r2SCAN+rVV10 run on ordered Mg0.5Zn0.5Se (P-4m2), As_Se, atomically ordered alloy (remark: the spin is unsure) finished: m_loc(As), q = 0, PAW-sphere projection = 0.32 Bohr magnetons